{"compound": "tetragonal Zr₃GeO₈ (001) covered by tetragonal ZrO₂ (001)", "method": "r²SCAN+rVV10", "work of separation [J/m²]": 3.25, "shortest distance across [Å]": 2.13, "interface dipole [eV]": 0.258}
{"compound": "triclinic Mg₂V₂O₇ (001) covered by tetragonal GeO₂ (100)", "method": "r²SCAN+rVV10", "work of separation [J/m²]": 1.00, "shortest distance across [Å]": 1.82, "interface dipole [eV]": 1.34}
{"compound": "C2/c LiTa3O8(010) on F-43m BeS(100)", "method": "r²SCAN+rVV10", "work of separation [J/m²]": 1.95, "shortest distance across [Å]": 1.64, "interface dipole [eV]": -0.307}
{"compound": "rhombohedral CuGaO₂ (011̄2) with a hexagonal ZrB₂ (101̄1) overlayer", "method": "r²SCAN+rVV10 with HSE06 band edges", "remark": "this method failed a lab check: a barrier's change between two metals on one substrate", "electron barrier [eV]": 0.712, "hole barrier [eV]": 1.73}
{"compound": "tetragonal SrO₂ (001) covered by tetragonal Sr₂Nb₅O₉ (001)", "method": "r²SCAN+rVV10", "shortest distance across [Å]": 1.75, "interface dipole [eV]": -1.61}
{"compound": "tetragonal AgGaSe₂ (101) covered by tetragonal YSi₂ (103)", "method": "r²SCAN+rVV10", "shortest distance across [Å]": 2.37, "interface dipole [eV]": -0.469}
{"compound": "orthorhombic Sr₂GeSe₄ (100) with a hexagonal LaCu₂ (0001) overlayer", "method": "r²SCAN+rVV10 with HSE06 band edges", "remark": "this method failed a lab check: a barrier's change between two metals on one substrate", "electron barrier [eV]": 0.173, "hole barrier [eV]": 2.46}
{"compound": "cubic Cs₂PtCl₆ (111) covered by hexagonal YbSi₂ (112̄0)", "method": "r²SCAN+rVV10", "remark": "this method failed a lab check: work of separation", "work of separation [J/m²]": 0.480}
{"compound": "P63/m Ba4Ta2O9(0001) on I-42d CuInS2(101)", "method": "r²SCAN+rVV10 with HSE06 band edges", "valence offset (film less substrate) [eV]": -0.989, "conduction offset (film less substrate) [eV]": 3.42}
{"compound": "Fm-3m LaSb(100) on Im-3m W(110)", "method": "r²SCAN+rVV10", "work of separation [J/m²]": 2.31, "shortest distance across [Å]": 2.69, "contact potential [eV]": -1.18}
{"compound": "tetragonal CdSnP₂ (110) covered by hexagonal MoP (101̄0)", "method": "r²SCAN+rVV10", "shortest distance across [Å]": 2.17, "interface dipole [eV]": 0.923}
{"compound": "tetragonal Ba₂SnO₄ (001) covered by cubic CaSe (100)", "method": "r²SCAN+rVV10", "work of separation [J/m²]": 1.02, "shortest distance across [Å]": 2.54, "interface dipole [eV]": 2.49}
{"compound": "rhombohedral Bi₂GeTe₄ (0001) covered by orthorhombic ZnSb (001)", "method": "r²SCAN+rVV10", "work of separation [J/m²]": 0.205, "shortest distance across [Å]": 2.93, "interface dipole [eV]": 0.186}
{"compound": "Ni(001) on TaN-ended TaN(11−21) (ε-TaN structure)", "method": "r²SCAN+rVV10", "work of separation [J/m²]": 3.57, "work of adhesion (at most twice the metal's surface energy) [J/m²]": 3.57, "contact angle [degrees]": 77.1, "spacing [Å]": 1.82}
{"compound": "orthorhombic CaZrO₃ (010) deposited on hexagonal InGaO₃ (112̄0)", "method": "r²SCAN+rVV10 with HSE06 band edges", "valence offset (film less substrate) [eV]": -0.997, "conduction offset (film less substrate) [eV]": 1.34}
{"compound": "AgAlTe2", "space_group": "I-42d", "method": "r²SCAN", "bulk modulus [GPa]": 47}
{"compound": "SrZnO2", "space_group": "Pnma", "method": "r²SCAN", "shear modulus [GPa]": 55, "Young's modulus [GPa]": 139}
{"compound": "Fm-3m VH2(110) on I4/m Ti5Se4(100)", "method": "r²SCAN+rVV10", "work of separation [J/m²]": 0.916, "shortest distance across [Å]": 1.94, "contact potential [eV]": 0.423}
{"compound": "orthorhombic CaB₂O₄ (101) covered by SiC (100) [F4̄3m]", "method": "r²SCAN+rVV10", "work of separation [J/m²]": 1.65, "shortest distance across [Å]": 1.63, "interface dipole [eV]": 2.08}
{"compound": "Ru/BeTe (110) stack", "method": "r²SCAN", "interface energy [J/m²]": 1.76}
{"compound": "Fm-3m Pd(100) on F-43m HfPdSn(100)", "method": "r²SCAN+rVV10 with HSE06 band edges", "remark": "this method failed a lab check: a barrier's change between two metals on one substrate", "electron barrier [eV]": 0.345, "hole barrier [eV]": 0.236}
{"compound": "tetragonal ZrSiO₄ (110) covered by TiO₂ (100) [P4₂/mnm], fit 2", "method": "r²SCAN+rVV10", "work of separation [J/m²]": 1.96, "shortest distance across [Å]": 1.94, "interface dipole [eV]": -0.118}
{"compound": "I4/mmm Rb2HgO2(110) on F-43m SiGe(110), fit 2", "method": "r²SCAN+rVV10", "work of separation [J/m²]": 1.44, "shortest distance across [Å]": 1.59, "interface dipole [eV]": -2.18}
{"compound": "CoPd deposited on a-HfO₂", "method": "r²SCAN with HSE06 band edges", "remark": "a learned potential made the glass; doubtful", "hole barrier [eV]": 3.19}